Computed values

Zn2TeS (P-4m2)
functional: r2SCAN+rVV10
calculated density: 5.13 g/cm³
decomposition energy (negative if stable): 66 meV per atom
cohesive energy (E_coh): 2.92 eV per atom

Ag2ReI6 (P-62m)
functional: r2SCAN+rVV10
calculated density: 6.48 g/cm³
decomposition energy (negative if stable): 58 meV per atom
cohesive energy (E_coh): 2.66 eV per atom